Simulation summary

Compound, Symmetry, System, Functional, Remark, net spin magnetisation per cell [μB], Largest atomic spin magnetic moment [μB]
LiCuIn2Se4, I-42m, "neutral In vacancy, 32-atom cell", PBEsol+D3, doubtful, 0.163, 0.012
H-type lanthanum pyrosilicate, -, "neutral missing lanthanum atom (site 2 of 4), 44-atom supercell", r2SCAN, -, 3, 0.570